Calculated properties

| crystal | symmetry | case | theory | mean of the two principal surface stresses (tension positive) [N/m] |
|---|---|---|---|---|
| Cs2MnSnTe4 (011) | Fddd | terminated by Cs over Te | r2SCAN+rVV10 | 0.1 |
| Nb3Au2 | I4/mmm | (101) surface, ending in half a plane of Nb over Au, Nb and Nb | r²SCAN | 2.0 |
| NiAs-type CuSn (10-11) | - | terminated by half a plane of Cu over Sn | r²SCAN | 0.1 |
| NbSiSb | P4/nmm | (101) surface, ending in Sb over Si | r²SCAN | 1.8 |
| PdTe | R3m | (11-20) surface, ending in Te over Pd | r²SCAN | 0.9 |
| Pd2B (110) | Pnnm | terminated by Pd over Pd and 2 B | r²SCAN | 1.6 |
| Eu5Pb3 | I4/mcm | (110) surface, ending in half a plane of Eu2Pb2 over 2 Eu | r²SCAN | 0.1 |
| Ir3Si5 (010) | P2_1/c | terminated by half a plane of Ir2Si2 over Si, 2 Ir, Si, Si, 2 Si, 2 Ir, Si, Si, Ir, 2 Si, 2 Si, Ir, Si, Si, 2 Ir, 2 Si, Si, Si, 2 Ir, Si, Ir2Si2 and Si | r²SCAN | 0.8 |
| Sc2MgSi2 (110) | P4/mbm | terminated by half a plane of Mg over Sc | r²SCAN | 1.2 |
| rock salt YTe (111) | - | terminated by half a plane of Te over Y | r2SCAN+rVV10 | 1.5 |
| YNiSn | P-62m | (10-10) surface, ending in half a plane of YNiSn over Sn | r²SCAN | 1.2 |
| Ca5Si3 (101) | I4/mcm | terminated by half a plane of Ca over Ca and Si | r²SCAN | 0.6 |